First-principles data

Compound & Space group & Case & Theory & Remark & Result & experiment \\
\hline
O8V2Zn3 & Cmce & cobalt-for-vanadium substitution, 1-in-4 replacement & hybrid DFT (HSE06) & - & theoretical energy gap between occupied and unoccupied states 1.269 eV; net spin magnetisation per cell 4 μB; largest single-site spin moment (m_max) 2.571 μB & - \\
Cu3Au-type GeMn3 & - & tin-for-manganese substitution, 1-in-24 replacement & PBEsol+DMFT & - & highest long-lived on-site d-electron moment in the paramagnetic (PM) phase 3.110 μB; largest instantaneous d-electron local moment 3.381 μB & - \\
CsYZnTe3 & Cmcm & Ni substituting for Zn, 1 in 6 & hybrid DFT (HSE06) & doubtful & theoretical largest energy gap near the Fermi level 1.296 eV & - \\
LiBr & F-43m & Te substituting for Br, 1 in 27 & DFT (r2SCAN) & doubtful: the run may have ended in a false, metastable or unconverged electronic or spin state & theoretical largest energy gap near the Fermi level 3.922 eV; theoretical energy gap between occupied and unoccupied states 0.000 eV & undoped LiBr (rock salt, Fm-3m): band gap 7.6 eV (mostly low-temperature values) \\